- pristine p(2×2)-reconstructed Ge(100) with buckled dimers, Sn atom (in C6H18N3Sn; bonded to 3 N, and to Ge of the surface) of the adsorbed product of the step Sn(NMe2)4 → Sn(NMe2)3* + NMe2*, surface coverage 0.78 nm⁻²: r2SCAN+rVV10 (remark: the product may have lower forms) shortest Sn–N bond 2.05 Å, longest Sn–N bond 2.32 Å, tin–germanium bond distance to the surface 2.66 Å, vertical offset Δz from the highest non-H atom of the pre-adsorption surface 1.6 Å